Calculated properties

Calculations on Na2MnSnS4 in #82 (on the lattice of Na2MnSnSe4) with LDA yield a net magnetic moment of 0.0 μB per atom.